Calculated properties

Compound & Symmetry & System & Theory & Remark & Migration barrier (along [101]) [eV] & Migration barrier (in all three dimensions) [eV] & Energy of the true interstitial above the lowest form, where it takes a host atom's site [eV] \\
\hline
TiSi$_{2}$ (titanium disilicide) & Fddd & interstitial magnesium diffusion, lattice parameters a < b < c & optB86b-vdW on r²SCAN geometries & not checked against measurements & 0.59 & 0.99 & 0.49 \\